Formula, Space group, Theory, Remark, Electron effective mass m* [m_e]
Na2InSbBr6, R3, TASK, doubtful, 1.22
BaTaNbO6, Cm, LDA, -, 1.20
Ba2SnOS3, Immm, PBEsol, -, 0.30
ordered GaP0.25As0.5Sb0.25, P-42m, r2SCAN, -, 0.06
In3Ga2B2P7, R3m, HSE06, -, 0.20
LaLuCu2O2Te2, P4mm, PBEsol, -, 1.93
BeZn3TeS3, Cm, r2SCAN, -, 0.25
Sc4YN5, Immm, r2SCAN, doubtful, 0.23
RbZn4P3, R-3m, PBEsol, doubtful: the gap is so narrow that the bands may be inverted, 0.29
Sr2AsCl, R-3m, r2SCAN, -, 0.46
BeCdSi2P4, I-4, GLLB-SC, -, 0.36
Ag3TeSe3Br, R3m, PBEsol, -, 0.16